DFT results

ωB97M-V/SMD//B3LYP-D4 predicts that the second transition state in the aqueous cleavage of the Si-C bond of Si(OH)2F-CH2SiH3 (a cluster model of SiC or SiCO) by water (helped by NH3) (3 further explicit waters, etchant at 1 mol/L, associative path; at this point: Si-C breaks and H transfer) has a Si-C Wiberg bond order (bond to the leaving group) of 0.14, a charge of the central Si in Knizia's intrinsic atomic orbital scheme of 1.96 e and a charge of the departing C atom in the intrinsic atomic orbital basis of -1.23 e.